Computed values

* triclinic C₂₄H₁₈N₆ (space group No. 2), under 0.5 GPa pressure: SCAN+rVV10 calculated smallest direct gap 0.303 eV
* rhombohedral BaLi₄As₂ (space group No. 166), same cell size and shape as BaLi₄Sb₂: DFT-HSE06 calculated smallest direct gap 1.510 eV, hole mass (harmonic mean over directions) 0.355 m_e
* triclinic C₁₀H₁₀O₄Te₂ (space group No. 2), under 1.5 GPa pressure: rVV10 (remark: doubtful: the cell isn't fully relaxed) calculated smallest direct gap 2.347 eV
* thiourea (CH4N2S) (space group Pnma), at 8 GPa: r2SCAN+D3(BJ) calculated smallest direct gap 3.288 eV
* tetragonal GeSiO₄ (space group No. 109): GW (G0W0@PBE) calculated smallest direct gap 5.687 eV
* rhombohedral NaBrF₆ (space group No. 166): PBE0 calculated smallest direct gap 5.500 eV
* CaAgAsS4 (space group I-4): MVS calculated smallest direct gap 2.363 eV
* tetragonal Ge₃SnSe₂Te₂ (space group No. 99), uniaxial strain ∥ [110]: +1.6%, transverse dimensions constant: DFT-HSE06 calculated smallest direct gap 0.674 eV, energy relative to the unstrained cell 3.454 meV/atom, uniaxial stress, positive in tension 2.090 GPa
* rhombohedral CB₄Cl₆O (space group No. 160): GLLB-SC calculated smallest direct gap 6.536 eV
* triclinic C₆H₁₀Cl₄N₄Sn (space group No. 2), under 1 GPa pressure: DD-r2SCANH calculated smallest direct gap 3.698 eV
* Pb3SnS4 (space group Pmm2), +1.2% uniaxial strain along [010]: r2SCAN+rVV10 calculated smallest direct gap 0.257 eV
* In3Ga4AlN8 (space group Pm): evGW0@r2SCAN calculated smallest direct gap 1.769 eV, median energy of the optical transitions 7.805 eV
* monoclinic sulfur (S) (space group No. 12), under 2 GPa pressure: Hartree-Fock calculated smallest direct gap 6.109 eV
* orthorhombic Ga₂SiO₅ (space group No. 62), under 6 GPa pressure: DFT-HSE06 calculated smallest direct gap 5.806 eV
* Cu2CdSiS4 (space group Pmn21), at 5 GPa: HSE12 calculated smallest direct gap 2.983 eV, median energy of the optical transitions 7.495 eV [observed: Cu2CdSiS4 (orthorhombic, Pmn21) at ambient pressure: band gap 2.45 eV]
* monoclinic SnGa₄S₇ (space group No. 7): optB86b-vdW calculated smallest direct gap 2.468 eV [observed: band gap 3.1 eV (monoclinic)]
* orthorhombic Si₂CP₄ (space group No. 41), +3.6% [010]/[100] shear strain: DFT-r2SCAN calculated smallest direct gap 0.836 eV
* BaSe2O (space group P-421m): r2SCAN+D4 calculated smallest direct gap 0.378 eV
* cubic NaAg₃HfTe₄ (space group No. 215), uniaxially strained by +1.6% along [001]: DFT-HSE06 calculated smallest direct gap 2.958 eV, hole mass (harmonic mean over directions) 0.520 m_e, energy relative to the unstrained cell 1.577 meV/atom, uniaxial stress, positive in tension 0.446 GPa
* ScInGaCoO6 (space group R3): DFT-HSE06 calculated smallest direct gap 4.516 eV, hole mass (harmonic mean over directions) 3.337 m_e
* tetragonal Ba₄CaO₅ (space group No. 87), same cell size and shape as Sr₄CaO₅: DFT-HSE06 calculated smallest direct gap 3.326 eV
* orthorhombic C₂N₂S (space group No. 61), (100) in-plane biaxial strain of +1%: r2SCAN+D3(BJ) calculated smallest direct gap 3.993 eV
* rhombohedral SnBiTe₃ (space group No. 148): r2SCAN+D3(BJ) calculated smallest direct gap 0.413 eV
* triclinic C₂BrNO (space group No. 2), same cell size and shape as C₂ClNO: MGGAC calculated smallest direct gap 3.231 eV